Calculations on W-site Pd impurity at the edge dislocation (b = 1/2⟨111⟩) in cubic W [Im-3m] (1/2⟨111⟩(110) slip system, dislocation line along ⟨112⟩, one defect every 7.7 Å along the dislocation) with r2SCAN on PBEsol geometries (remark: this method missed its lab check) yield a binding energy to the dislocation (positive = attractive) of 1.43 eV. Calculations on Al on Ga's site at the perfect basal screw dislocation in GaN [P63mc] (Burgers vector 1/3⟨11-20⟩, line along ⟨11-20⟩, core structure: shuffle set, in the middle of a six-membered ring, one defect per 12.7 Å of line) with r²SCAN (remark: this method missed its lab check in Si) yield a defect–dislocation interaction energy, attraction counted as positive, Fermi energy 0.16 eV above the valence band edge of -0.02 eV and a defect–dislocation interaction energy, attraction counted as positive, Fermi energy 2.15 eV above the valence band edge of -0.02 eV. With dielectric-dependent r2SCAN hybrid on r2SCAN geometries, we obtain for substitutional Rh on the Si site at the 90° Shockley partial dislocation in cubic Si [Fd-3m] (Burgers vector 1/6⟨112⟩, line along ⟨110⟩, glide plane (111), core structure: glide set, with the double-period reconstruction, one defect per 15.4 Å of line) (remark: the same calculation in r2SCAN missed its lab check) a dislocation binding energy with the Fermi level at the middle of the band gap, positive if attractive, defect charge +1 in the bulk and -1 at the dislocation core of 0.94 eV. Calculations on Si vacancy at the C-core 90° basal Shockley partial in hexagonal SiC [P63mc] (4H polytype, Burgers vector 1/3⟨1-100⟩, line along ⟨11-20⟩, glide plane (0001), core structure: glide set, with the single-period reconstruction, one defect per 12.3 Å of line) with HSE06 on r2SCAN geometries (remark: the same calculation in r2SCAN missed its lab check in Si; may include the metastable core's own relaxation; a neighbour fills the vacancy at the core or in the bulk) yield a dislocation binding energy with the Fermi level at the middle of the band gap, positive if attractive, defect charge +1 in the bulk and 0 at the dislocation core of 3.47 eV and a segregation energy to the dislocation for charge state +2, sign chosen so that positive means attraction of 3.05 eV. Calculations on substitutional Cu on the Ga site at the Ga-core 90° Shockley partial in cubic GaAs [F-43m] (Burgers vector 1/6⟨112⟩, line along ⟨110⟩, glide plane (111), core structure: glide set, with the double-period reconstruction, one defect per 16.0 Å of line) with dielectric-dependent r2SCAN hybrid on r2SCAN geometries (remark: the same calculation in r2SCAN missed its lab check in Si) yield a dislocation binding energy with the Fermi level at the middle of the band gap, positive if attractive, defect charge -2 in the bulk and 0 at the dislocation core of 0.73 eV.